{"formula": "trigonal ordered Ga₀.₇₅Al₀.₂₅Te(0001)", "sg": "#156", "xc": "r2SCAN+rVV10", "surface energy σ [J m⁻²]": 0.12}
{"formula": "hexagonal Sc₂HfN₃", "sg": "#194", "xc": "r²SCAN", "modulus of rigidity (G) [GPa]": 170, "Young's modulus E [GPa]": 410}
{"formula": "chalcopyrite beryllium silicon nitride", "case": "Fᵢ defect", "xc": "r2SCAN, against HSE06's band edges", "position of the defect's donor level below E_CBM [eV]": 2.78, "EA − EV [eV]": 2.09, "ionisation energy of the defect's deepest level with respect to the closer band edge [eV]": 2.09}
{"formula": "Sc3Hf4Co6", "sg": "P4/m", "xc": "r²SCAN", "formation energy from the elements [eV/atom]": -0.31}
{"formula": "triclinic Ba₇LaMnNb₁₅O₄₈", "sg": "#1", "case": "V_O[0] defect, O-rich", "xc": "r²SCAN", "E_f [eV]": 2.73}
{"formula": "L11 CoPt", "sg": "#166", "xc": "r²SCAN", "calculated density [g/cm^3]": 15.75, "cohesive energy [eV/atom]": 5.25, "DOS(EF) [per eV per atom]": 0.872, "measured": "CoPt (P4/mmm): density = 15.5 g/cm³ (equiatomic permanent-magnet alloy)"}
{"formula": "Sr29Ac2O32", "sg": "C2/m", "xc": "r²SCAN", "modulus of rigidity (G) [GPa]": 55, "Young's modulus E [GPa]": 137}
{"formula": "orthorhombic BaInI₃", "sg": "#62", "xc": "HSE", "theoretical band gap [eV]": 3.69}
{"formula": "orthorhombic Cd₂NbSbO₇", "sg": "#74", "xc": "r²SCAN", "average volume per atom [Å3/atom]": 12.7}
{"formula": "trigonal Ba₃Cu₄P₂(101̄3)", "sg": "#164", "xc": "r2SCAN+rVV10", "vacuum work function [eV]": 2.52}
{"formula": "MgGa2O4", "sg": "P4122", "xc": "r2SCANh", "theoretical band gap [eV]": 4.66}
{"formula": "Hf7Ta5N18", "sg": "P3", "xc": "r²SCAN", "calculated density [g/cm^3]": 10.97, "energy above the lowest-energy combination of other phases [meV per atom]": 97, "cohesive energy [eV/atom]": 7.18, "DOS(EF) [per eV per atom]": 0.36}
{"formula": "orthorhombic Mg₂GeS₄", "sg": "#62", "xc": "r²SCAN", "modulus of rigidity (G) [GPa]": 32, "Young's modulus E [GPa]": 81}
{"formula": "triclinic Hg₂Mo₃I₇Br", "sg": "#2", "xc": "r2SCAN+rVV10", "formation energy from the elements [eV/atom]": -0.42}
{"formula": "monoclinic La₂HgPdO₆", "sg": "#14", "xc": "r²SCAN", "average volume per atom [Å3/atom]": 13.9}
{"formula": "orthorhombic Cs₂Zn₃S₄", "sg": "#72", "xc": "r²SCAN", "modulus of rigidity (G) [GPa]": 19, "Young's modulus E [GPa]": 47}